Simulation summary

PBEsol predicts that the (100) surface plane of Pt1 Zn3 (space group #139) (thickness t = 3.8 Å) (remark: doubtful) has a density of states within about 0.2 eV of the Fermi energy of 0.424 states/eV per atom. LDA predicts that the (100) surface plane of Na2 Pd1 Se2 (space group #36) (thickness t = 5.5 Å) has an E_vac − E_F of 4.27 eV. PBEsol gives a (100) film of Ca1 La2 Pd1 (roughly 11 angstroms thick, using the ordered phase's crystallographic axes, outermost calcium atoms replaced by barium) an E_vac − E_F of 2.54 eV. HSE12s predicts that the (10-10) surface plane of Ge2 Ni6 Si1 (space group #189) (thickness t = 5.6 Å) has a computed E_gap of 0.00 eV. HSE06 predicts that the neutral chlorine vacancy (V_Cl) in double perovskite Cs2NaSbCl6 (40-atom cell, μ_i = μ_i(pure element)) has a formation enthalpy of 2.66 eV. r²SCAN+rVV10+SOC gives the neutral magnesium vacancy (V_Mg) in ordered Mg0.5Hg0.5Se (space group #122) (32-atom cell, μ_i = μ_i(pure element)) (remark: doubtful: it includes the strain energy of another functional's geometry) a formation enthalpy of 5.07 eV. HSE06 gives Hf1 O8 Sn2 V1 (space group #71) a cell volume per atom of 11.6 A^3/atom. r²SCAN gives Cu2 Lu1 Si2 (space group #139) a unit-cell edge length a of 3.885 Å, a unit-cell parameter c of 9.947 Å, a volumetric mass density of 7.924 g cm⁻³, a mean distance to the closest neighbouring atom of 2.462 Å and a shortest interatomic distance d_min of 2.309 Å. As measured, it has a = 3.907, c = 9.995 Å (ThCr2Si2 type, powder, 300 K, X-ray diffraction). MACE-MPA-0 (machine-learned potential) gives substitutional cobalt on the palladium site (Co_Pd) in Al2 Cu1 Pd1 (space group #225) (1 out of 8) an energy of substitution of 0.70 eV. r²SCAN gives the (010) surface of CsBF4 (space group Pnma) (8.7 Å film) an electron affinity χ of 0.72 eV. vdW-DF2 gives the (0001) surface plane of Ge4 Ti6 Zr1 (space group #166) (thickness t = 14.0 Å) a density of states within about 0.2 eV of the Fermi energy of 1.198 states/eV per atom. HSE06 gives a neutral Al vacancy in V6Al2C (space group Immm) (36-atom cell, from the pure elements) (remark: doubtful: it includes the strain energy of another functional's geometry) a formation enthalpy of 4.12 eV. WC gives Ag1 La1 O8 Se2 (space group #164) a cell volume per atom of 16.3 A^3/atom. r²SCAN+SOC predicts that Ge1 S3 Sc5 Se2 (space group #12) has a density of states within about 0.4 eV of the Fermi energy of 0.230 states/eV per atom and an alloy formation enthalpy from the C2/m parent compounds Sc5GeSe5 and Sc5GeS5 of 12.62 meV/atom. r²SCAN+SOC predicts that substitutional iron on the silicon site (Fe_Si) (6-fold site) in Pt2 Si3 (space group #194) (doped with 16.7% iron) has a density of states within about 0.4 eV of the Fermi energy of 0.348 states/eV per atom, a total magnetic moment per cell of 3.127 μB, a maximum spin magnetic moment on a single atom of 3.270 μB and a maximum absolute m_orb over all atomic sites of 0.097 μB. HSEsol predicts that a sheet of Mn1 S6 Ta2 (space group #12) (1 monolayer) (remark: doubtful: this k-mesh is coarse for a metal) has an E_vac − E_F of 5.50 eV.